Simulation summary

oxygen vacancy near the a-ZrO2/a-Al2O3 interface, layer: amorphous ZrO2, distance from interface 2: 0.6 Å, bonded atoms: 1 Al + 3 Zr; r2SCAN meta-GGA (remark: one site in one model; a metastable level in HSE06; a nearby site is lower; a lower state of another sort isn't counted; a lower structure may be missing; the same calculation in HSE06 missed its lab check); +2/+1 CTL referenced to the VBM of amorphous ZrO2 2.79 eV
C (space group Fd-3m), O on C's site, charge -2, atom: C with 3 C at 1.45 to 1.46 Å, 2.1 Å from the defect; HSE06 ΔSCF on r2SCAN geometries (remark: such values missed their lab check); C 1s binding energy shift with respect to the pristine bulk -5.94 eV
gas-phase ion-pair formation e⁻ + RhCp(CO)(PMe3) → Rh(CO)(PMe3)⁺ + Cp⁻ + e⁻; PBE0-D3(BJ)//ωB97X-D3(BJ) (remark: not checked against measurements); thermochemical threshold E_th(0 K) 7.99 eV
aluminum–vanadium neutral-atom pair in isolation, lowest electronic state obtained, classical binary collision, repulsive part of the potential only, vanadium on aluminum at rest, incident energy in the lab frame; scalar-relativistic r2SCAN (remark: not checked against measurements); nuclear stopping cross section at 289 eV 404 eV Å²; nuclear stopping cross section at 866 eV 685 eV Å²; nuclear stopping cross section at 2888 eV 1010 eV Å²; nuclear stopping cross section at 8664 eV 1360 eV Å²
non-crystalline HfO2 carrying 6.7 OH per nm² of surface, F atom (bonded to C, and to Hf of the surface) of intact adsorbed hexafluoroacetylacetone (enol), θ = 0.84 nm⁻²; r2SCAN on r2SCAN+rVV10 geometries (remark: one small patch, and a learned potential made the glass; at best metastable, as a reacted form is lower; a bond of the surface opens); initial-state Bader charge of F (no core hole) -0.67 e; Bader charge of F with the core hole (hole charge included) 0.04 e; adsorbate's uptake of Bader electrons in response to core ionisation (overstates the charge transfer) 0.14
wurtzite-phase AlN(0001) capacitor with NiO2-terminated LaNiO3(001) top and bottom electrodes shorted together, 8 cation planes thick, cubic perovskite LaNiO3 strained to fit the film, single domain; PBEsol on r2SCAN+rVV10 geometries (remark: not checked against measurements; an electrode reconstructed; an interface reacted; sensitive to spin); out-of-plane internal field E_int in the film (positive if parallel to the polarization) 0.9 MV/cm
dissociative electron attachment to gas-phase OsH4 yielding OsH3⁻ + H; PBE0-D3(BJ)//ωB97X-D3(BJ) (remark: not checked against measurements; a ground state's spin is unsure); thermochemical threshold E_th(0 K) 1.82 eV
single Mn adatom on a free-standing pristine 1H-WSe2 monolayer; rev-vdW-DF2 on r2SCAN+rVV10 geometries (remark: the same calculation in r2SCAN+rVV10 missed its lab check); adsorption energy at the most stable site, relative to the isolated atom (positive = bound) 0.36 eV; energy at the top of the pass-through barrier, relative to the atom far from the sheet 0.20 eV
non-crystalline Al2O3 with 7.2 surface OH groups per square nanometer, reaction Mo(MeCp)(CO)2(NO) → Mo(MeCp)(CO)(NO)* + CO (Mo(MeCp)(CO)2(NO) = dicarbonyl(methylcyclopentadienyl)(nitrosyl)molybdenum) at a full inhibitor layer of bis(dimethylamino)dimethylsilane (bound by SiMe2(NMe2)2 + H* → SiC4H12N* + C2H7N; 1.8 per nm²), less one molecule per cell,, 1.11 nm² of surface per supercell; HSE06-D3(BJ)//r2SCAN+rVV10 (remark: not checked against measurements; an unconfirmed saddle; one patch of a glass that a learned potential made; the slab has a lower form); saddle-point energy relative to the isolated reactants 0.29 eV; energy barrier with respect to the adsorbed state 1.38 eV; change in transition-state energy on inhibition, inhibited minus uninhibited, most favourable site on each surface 0.16 eV
amorphous oxide of In and Ga in the atomic ratio 1:5, O atom (neighbours Ga at 1.84 Å (which has 3 O), Ga at 1.88 Å (4 O), In at 2.20 Å (5 O); 2.05 Å from the defect) at an O vacancy (charge +1; the missing O was bonded to 1 In and 2 Ga; nearest metals Ga at 1.5 Å, Ga at 2.0 Å, In at 2.5 Å, Ga at 3.3 Å and Ga at 3.6 Å); r2SCAN meta-GGA (remark: a learned potential made the glass; this form is never the stable one in HSE06); s contribution to the local spin moment in the PAW sphere 0.007 electrons; p-orbital spin population in the atom's PAW sphere 0.075 electrons
reaction RuCl* → Ru* + Cl* on Al-terminated RuAl(100) precovered with 5.6 CH3 per nm², slab area 1.07 × 10⁻¹⁴ cm² per cell; harmonic transition-state theory on optB88-vdW//rev-vdW-DF2 (remark: the same calculation in rev-vdW-DF2 missed its lab check on clean surfaces' barriers); lg(k_fwd/s⁻¹) at 200 °C 12.0; lg(k_fwd/s⁻¹) at 300 °C 12.1; lg(k_fwd/s⁻¹) at 400 °C 12.2; log10 of the backward rate constant in site⁻¹ s⁻¹ at 300 °C and unit coverages 10.0
chlorine incorporated in place of oxygen in an amorphous Ga-Zn-O network (Ga-to-Zn ratio of 1 to 2), O site originally coordinated by two Ga at 1.83 and 1.85 Å and one Zn at 1.99 Å; HSE06 (relaxed in HSE06) (remark: a learned potential made the glass; not checked against measurements; one site in one model; includes a lasting rearrangement of the glass); (+1/-1) transition level below the conduction band -0.68 eV